When LuPd2Zn in Fm-3m is calculated with DFT (r2SCAN), the hyperbolic bandwidth is 0.00 eV, the chroma C* is 19, the color coordinate L* is 78, the a* is -1, the b* component in CIE L*a*b* color space is 19 and the minimum principal-axis plasma energy ħω_p,min is 7.14 eV.

We ran DFT (r2SCAN) on hexagonal Au2InGa2 in P63/mmc and found that its hyperbolic bandwidth is 0.00 eV, its chroma C* is 3, its color coordinate L* is 88, its a* is -2, its b* component in CIE L*a*b* color space is -3 and its minimum principal-axis plasma energy ħω_p,min is 5.07 eV.

We ran DFT (r2SCAN) on Zr2AsTe2 in R-3m and found that its hyperbolic bandwidth is 0.09 eV, its chroma C* is 4, its color coordinate L* is 68, its a* is 3, its b* component in CIE L*a*b* color space is -2 and its minimum principal-axis plasma energy ħω_p,min is 2.04 eV.

We ran DFT (r2SCAN) on CaYNi2As2 in P63/mmc and found that its hyperbolic bandwidth is 0.14 eV, its chroma C* is 16, its color coordinate L* is 72, its a* is -8, its b* component in CIE L*a*b* color space is 14 and its minimum principal-axis plasma energy ħω_p,min is 0.92 eV.

We ran DFT (r2SCAN) on hexagonal SrAuAs in P63/mmc and found that its hyperbolic bandwidth is 0.00 eV, its chroma C* is 5, its color coordinate L* is 74, its a* is -5, its b* component in CIE L*a*b* color space is 2 and its solar absorptance α_s (flat surface) is 60 %.

We ran DFT (r2SCAN) on ThSi2-type BaGe2 and found that its hyperbolic bandwidth is 0.00 eV, its chroma C* is 9, its color coordinate L* is 67, its a* is 8, its b* component in CIE L*a*b* color space is -2 and its minimum principal-axis plasma energy ħω_p,min is 2.35 eV.

We ran DFT (r2SCAN) on hexagonal Ca4Ga3Si5 in P-6m2 and found that its hyperbolic bandwidth is 0.00 eV, its chroma C* is 16, its color coordinate L* is 62, its a* is 3, its b* component in CIE L*a*b* color space is -16 and its minimum principal-axis plasma energy ħω_p,min is 3.15 eV.

We ran DFT (r2SCAN) on HfTaB4 in Immm and found that its hyperbolic bandwidth is 0.00 eV, its chroma C* is 12, its color coordinate L* is 79, its a* is 1, its b* component in CIE L*a*b* color space is 12 and its minimum principal-axis plasma energy ħω_p,min is 6.82 eV.

We ran DFT (r2SCAN) on TaNbS4 in P2/m and found that its hyperbolic bandwidth is 0.11 eV, its chroma C* is 23, its color coordinate L* is 69, its a* is 1, its b* component in CIE L*a*b* color space is 23 and its solar absorptance α_s (flat surface) is 55 %.

When tetragonal CaIn2Te in I4/mmm is calculated with r2SCAN+rVV10, the hyperbolic bandwidth is 0.79 eV, the chroma C* is 20, the color coordinate L* is 81, the a* is -4, the b* component in CIE L*a*b* color space is 20 and the minimum principal-axis plasma energy ħω_p,min is 4.61 eV.

We ran DFT (r2SCAN) on cubic Sc2Zr2Pt3Cu in Pn-3m and found that its hyperbolic bandwidth is 0.00 eV, its chroma C* is 28, its color coordinate L* is 76, its a* is 3, its b* component in CIE L*a*b* color space is 28 and its minimum principal-axis plasma energy ħω_p,min is 4.84 eV.

We ran DFT (r2SCAN) on tetragonal Mg2ZnGa2 in P4/mbm and found that its hyperbolic bandwidth is 0.00 eV, its chroma C* is 7, its color coordinate L* is 89, its a* is -5, its b* component in CIE L*a*b* color space is -5 and its minimum principal-axis plasma energy ħω_p,min is 6.88 eV.